Crystal & Space group & System & measured & Method & Remark & Result \\
\hline
Hf₂Zr₂CN₃ & P3m1, trigonal & +1.5% isotropic strain within the (0001) plane & - & optB88-vdW & - & calculated band-gap energy 0.00 eV \\
Ti₂TaMo₅ & P4/mmm, tetragonal & - & - & DFT (LDA) & - & average DOS within approximately ±0.4 eV of the Fermi level 1.043 states/eV per atom \\
CoPt₃ & Pm3̄m, cubic & (110) plane strained biaxially by +2%, remaining dimensions unchanged & unstrained CoPt3 (Cu3Au type, Pm-3m): ordered moment 1.64 μB (for Co, atomically ordered) & DFT-r2SCAN & doubtful: the run may have ended in a false, metastable or unconverged electronic or spin state & average DOS within approximately ±0.2 eV of the Fermi level 1.305 states/eV per atom; avg. Fermi velocity vF 2.976 10⁵ m/s; spin polarization near EF -49.29 %; maximum site-projected spin moment 2.314 μ_B; energy relative to the unstrained structure 8.970 meV per atom \\
Rb₃NaAu₂Sb₂ & Pm, monoclinic & constrained to the K₃NaAu₂Sb₂ lattice & - & DFT-PBEsol & - & incompressibility 28 GPa \\
NbRh3B & Pm-3m & - & - & DFT-HSE06 & - & average DOS within approximately ±0.2 eV of the Fermi level 0.877 states/eV per atom \\
W₂Mo₂S₂Te₅Se & Cm, monoclinic & - & - & r2SCAN+D3(BJ) & - & effective mass of electrons 0.66 m₀ \\
Cd₅SSeTe₃ & Cm, monoclinic & +3% isotropic strain within the (001) plane & - & DFT-PBEsol & - & energy relative to the unstrained structure 7.204 meV per atom; mean biaxial stress (tension positive) 1.283 GPa \\
Al₂PbZrO₆ & R3, rhombohedral & - & - & SevenNet-l3i5+D3(BJ) (machine-learned potential) & - & min. optical phonon freq. at Γ (imag. as negative) 110.7 cm⁻¹ \\